First-principles data

hybrid DFT (HSE06) gives tetragonal Ba2N4SnZr [I-4, tetragonal] a calculated direct gap E_g,dir of 3.086 eV.

DFT (PBEsol) predicts that Mg3N2 [R-3c] (+1% uniaxial strain along [0001]) has an energy difference ΔE with respect to the unstrained lattice of 0.619 meV/atom and a uniaxial stress (tension positive) of 1.732 GPa.

DFT (PBEsol) predicts that orthorhombic BaGe3Pd [Fmm2, orthorhombic] has a unit-cell edge length a of 6.420 Å, a cell parameter along the b axis of 6.412 Å, a c-axis length of 10.27 Å, a density ρ of 7.254 g cm⁻³, a mean NN distance of 2.694 Å and a Ge–neighbour distance averaged over the 4 closest atoms of 2.636 Å.

In the lab, SnZr3 (Pm-3n) shows a band gap of 0 eV (A15, a metal, no gap). r2SCAN-L gives A15 SnZr3 a calculated band gap of 0.00 eV.

MS-PBEl predicts that Rb2Na2SeTe [P4mm] has a volume of 35.8 Å³/atom.

DFT (PBEsol) predicts that tetragonal H6Mg2Sr [P4/mmm, tetragonal] has a compression modulus of 43 GPa.

hybrid DFT (HSE06) predicts that rhombohedral Ge5STe4 [R-3m, rhombohedral] has a calculated direct gap E_g,dir of 0.449 eV.

DFT (PBEsol) predicts that cubic lithium oxide [Fm-3m, cubic] (+1.6% [110] uniaxial strain) has an energy difference ΔE with respect to the unstrained lattice of 0.912 meV/atom and a uniaxial stress (tension positive) of 2.382 GPa.

rev-vdW-DF2 predicts that CaZr2Ir2 [I4/mmm] (+3% biaxial strain in the (001) plane) has an electronic DOS in a window of about ±0.2 eV centered on the Fermi energy of 0.783 states/eV per atom, an energy difference ΔE with respect to the unstrained lattice of 18.45 meV/atom and an average in-plane stress (tensile positive) of 4.248 GPa.

DFT (r2SCAN) gives CuIn2AsSe2 [I-4m2] a density ρ of 5.622 g cm⁻³, a mean NN distance of 2.530 Å, a unit-cell edge length a of 4.212 Å, a c-axis length of 17.52 Å and a ⟨d_NN⟩ (Se site, 4-fold coordination) of 2.539 Å.

PET-OMat-S (machine-learned potential) gives tetragonal Al2As4BeSi [I-42m, tetragonal] a heat of formation of -0.32 eV per atom.

HISS+SOC gives tetragonal La2SbTe [P4/mmm, tetragonal] a calculated band gap of 0.00 eV.